According to PBEsol+SOC, Mg2AuGaSe4 (I-42m) has an atomic volume of 25.0 Å³/atom.
At the r2SCAN meta-GGA level, CdHg2Zn3S6 (Pmm2) shows a calculated smallest valence-to-conduction band gap at the same k-point of 1.175 eV.